Computed values

Crystal & Symmetry & Method & Formation energy [eV/atom] \\
\hline
Ti$_{3}$AlC$_{2}$ & #194 & r²SCAN & -0.9 \\
YZrSb & #139 & r²SCAN & -0.9 \\
LiCu$_{11}$Nb$_{4}$Te$_{16}$ & #121 & HSEsol & -0.4 \\
CaBi$_{2}$O$_{4}$ & #15 & r²SCAN & -1.9 \\
Mg2Ga2Se5 & P-3m1 & r²SCAN & -1.0 \\
Sr5Al9 & R-3m & r²SCAN & -0.3 \\
Sc$_{5}$MgGa$_{3}$ & #193 & r²SCAN & -0.5 \\
CoSn4 & Ccce & r²SCAN & 0.1 \\
NaCaRuGe$_{2}$ & #12 & r²SCAN & -0.4 \\
LiZnGaSe3 & Cm & r2SCAN+rVV10 & -1.0 \\
V$_{4}$W$_{3}$Al & #160 & r²SCAN & -0.1 \\
HfMnSb$_{2}$ & #164 & PBEsol & -0.2 \\